First-principles data

When C9H6OS (Pc, No. 7) is calculated with r²SCAN+rVV10 shifted to the HSE06 gap, the direct optical absorption onset E_onset at 1 μm⁻¹ is 3.53 eV, the calculated offset of the absorption onset above the band gap is 0.00 eV, the direct optical absorption onset E_onset at 10 μm⁻¹ is 3.66 eV, the linear absorption coefficient (direct transitions, 589 nm) is 0.00 per μm and the photovoltaic efficiency limit of a 0.5 μm film from direct optical transitions is 1.1 %. We ran DFT (r2SCAN) on Au2Pd3V2 (P-1, No. 2) and found that its avg. Bader charge (V) is 0.92 e, its avg. Bader charge (Pd) is -0.40 e and its avg. Bader charge (Au) is -0.31 e.